{"compound": "CuBe₂GaTe₄", "space_group": "I-42m, no. 121", "method": "r²SCAN", "B_0 [GPa]": 57}
{"compound": "La₂GaAlO₆", "space_group": "R-3, no. 148", "method": "HSE", "total magnetic moment per atom [Bohr magnetons per atom]": 0.00}
{"compound": "CaRuO3", "space_group": "Pnma", "system": "(121) surface", "method": "r²SCAN", "electron work function [eV]": 4.63}
{"compound": "NaGa₃SnP₄", "space_group": "P3m1, no. 156", "system": "(01-13) slab", "method": "r²SCAN", "remark": "may be polar", "surface energy per unit area [J/m2]": 0.90}
{"compound": "TiRu₂O₆", "space_group": "P4₂/mnm, no. 136", "method": "r²SCAN", "enthalpy of formation [eV per atom]": -1.86}
{"compound": "Li3LuAt6", "space_group": "C2/m", "method": "HSE", "computed band gap [eV]": 3.59}
{"compound": "stibioclaudetite (SbAsO₃)", "space_group": "P2₁/c, no. 14", "method": "r²SCAN+rVV10", "enthalpy of formation [eV per atom]": -1.39}
{"compound": "LiZnTiWO₆", "space_group": "R3, no. 146", "method": "r²SCAN+rVV10", "enthalpy of formation [eV per atom]": -2.46}